Computed values

crystal	system	functional	remark	result
HCN adsorbed on the Ni/Si-terminated NiSi(111) surface	-	optB88-vdW//rev-vdW-DF2	the same calculation in rev-vdW-DF2 missed its lab check on binding energies	Gibbs adsorption energy within the harmonic approximation at 200 °C and 10 Pa -0.76 eV; Gibbs adsorption energy within the harmonic approximation at 300 °C and 10 Pa -0.49 eV; Gibbs adsorption energy within the harmonic approximation at 400 °C and 10 Pa -0.22 eV
Mn cluster with 4 atoms on Cu(111)	lowest-energy structure lying parallel to the surface	r2SCAN+rVV10	-	smallest Mn-Mn separation within the cluster 2.74 Å; min. distance to a surface copper atom 2.47 Å; Σq_Bader over the cluster atoms 1.51 e; net spin magnetization of the cluster by Hirshfeld partitioning 0.3 μB; cluster–support adhesion energy, E_adh (gas-phase cluster fixed in the adsorbed geometry as reference, positive for binding) 8.09 eV